We ran harmonic transition-state theory on rev-vdW-DF2 on the reaction Al(N(CH3)2)(C2H5)2* → Al(N(CH3)2)(C2H5)* + C2H5* on Al/Sc-terminated Al3Sc(111) (remark: this method missed its lab check on barriers) and found that its log10 of the forward rate constant in s⁻¹ (200 °C) is 7.8, its log10 of the forward rate constant in s⁻¹ (300 °C) is 8.7, its log10 of the forward rate constant in s⁻¹ (400 °C) is 9.3, its log10 of the backward rate constant in s⁻¹ (300 °C, per site at unit coverages) is 6.7 and its log10 of the reaction probability per collision from the gas (300 °C) is 0.0.
We ran DD-RSH-CAM on a Mo interstitial (Moᵢ) in cubic boron arsenide in F-43m (remark: a lower state may be missing; less sure for a partly filled d or f shell; this method missed its lab check) and found that its transition level above valence band (+1/0) is 0.52 eV and its transition level below conduction band (+1/0) is 1.27 eV.
When an O atom (bonded to 1 In and 3 Zn; 2.71 Å from the defect) at an O vacancy holding two H (charge +2; as one H on metal and a hydroxyl; the missing O was bonded to 2 In and 2 Zn; nearest metals Zn at 1.8 Å, Zn at 2.3 Å, In at 2.5 Å, In at 2.6 Å and Zn at 2.8 Å) in amorphous In-Zn oxide (In:Zn = 1:3) is calculated with HSE06 on r2SCAN geometries (remark: such values missed their lab check; a learned potential made the glass; the sign means little, as η is near 1), the quadrupole coupling C_Q of ¹⁷O is 2.43 MHz.
When one niobium atom incorporated on the silicon sublattice of CoSi at 3.0 Å below the Co/Si-terminated (100) face is calculated with RPBE on rescaled rev-vdW-DF2 geometries (remark: the same calculation in rev-vdW-DF2 missed its lab check on pure metals), the segregation energy (from the like site 4.4 Å deep, negative if this site is favored) is -0.08 eV.
When P on N's site in β-Si3N4 in P63/m (on the N site with 3 Si neighbours at a mean 1.74 Å, net spin 1 μB at charge -1 and 0 μB at charge -2, in a metastable form at charge -2) is calculated with HSE06 (remark: one charge is never the lowest (negative U); such values missed their lab check), the relaxation energy (charge -1, from the geometry of charge -2) is 1.90 eV, the Huang Rhys factor (charge -1, from the geometry of charge -2) is 39, the effective phonon energy (charge -1, along the -1/-2 configuration coordinate) is 45 meV, the relaxation energy (charge -2, from the geometry of charge -1) is 1.42 eV, the Huang Rhys factor (charge -2, from the geometry of charge -1) is 26 and the effective phonon energy (charge -2, along the -1/-2 configuration coordinate) is 50 meV.
When an O atom (bonded to 2 Ga and 1 Zn; 3.12 Å from the defect) at an O vacancy holding two H (charge +2; as one H on metal and a hydroxyl; the missing O was bonded to 2 In and 1 Ga; nearest metals Ga at 1.8 Å, In at 2.3 Å, In at 2.4 Å, Ga at 3.2 Å and In at 3.4 Å) in InGaZnO₄ (amorphous, low density, 5.24 g/cm³) is calculated with r2SCAN (remark: such values missed their lab check; a learned potential made the glass), the quadrupole coupling C_Q of ¹⁷O is -4.74 MHz and the field-gradient asymmetry η is 0.88.
We ran LC-ωPBE-D3(BJ)/SMD//B3LYP-D4 with no outer waters on the aqueous conversion of [Sn(NH3)2(OH)(H2O)]⁺ (distorted seesaw, singlet) to [Sn(NH3)2(OH)]⁺ (trigonal pyramidal, singlet) (liquid water as the balancing species) (remark: not checked against measurements) and found that its standard Gibbs energy change at 25 °C is -10.0 kJ/mol.
When Al on Ge's site in rutile GeO2 in P42/mnm (charge 0, spin 1/2, about Cs symmetry, nucleus: O with 3 Ge at 1.86 to 1.92 Å, 2.65 Å from the atom with the most spin, mean of 2 alike) is calculated with HSE06, the principal ¹⁷O hyperfine value (smallest in size) is 2.23 MHz, the principal ¹⁷O hyperfine value (middle in size) is 2.57 MHz, the principal ¹⁷O hyperfine value (largest in size) is -9.85 MHz and the core-polarization part of the isotropic ¹⁷O hyperfine coupling is 3.03 MHz.
When SiHF₂(ads) → SiHF(ads) + F(ads) on the Mo(321) surface is calculated with harmonic transition-state theory on r2SCAN+rVV10//rev-vdW-DF2 (remark: the same calculation in rev-vdW-DF2 missed its lab check on barriers), the log10 of the forward rate constant in s⁻¹ (200 °C) is 9.2, the log10 of the forward rate constant in s⁻¹ (300 °C) is 9.9, the log10 of the forward rate constant in s⁻¹ (400 °C) is 10.4 and the log10 of the backward rate constant in s⁻¹ (300 °C, per site at unit coverages) is 3.0.
When the aqueous [VO₂(C₂O₄)(H₂O)]⁻ ion (distorted trigonal bipyramidal, singlet, ligand bound by 2 carboxyl O; ligand, in any protonation state: oxalate) is calculated with ωB97M-V/SMD//B3LYP-D4 with no outer waters, the intrinsic atomic orbital charge on V is 1.42 e, the intrinsic atomic orbital charge on the oxalate ligand is -1.37 e, the mean intrinsic atomic orbital charge per oxo ligand is -0.62 e, the intrinsic atomic orbital charge on the water ligand is 0.20 e and the intrinsic atomic orbital charge on the most positive H is 0.448 e.
We ran B2GP-PLYP-D3(BJ)//ωB97X-D3(BJ) on the reaction C₂F₅I(g) → C₂F₅(g) + I(g) (parent molecule: pentafluoroiodoethane) (remark: not checked against measurements) and found that its bond dissociation energy at 0 K is 2.14 eV.
We ran r2SCAN+rVV10//rev-vdW-DF2 on the reaction RuCl(CO)3* + AlH3Cl* → RuHCl(CO)3* + AlH2Cl* on Ru(0001) (remark: this method puts whole depositions too far uphill; a ligand is bound by another atom than usual) and found that its reaction energy (each species adsorbed separately) is 0.62 eV.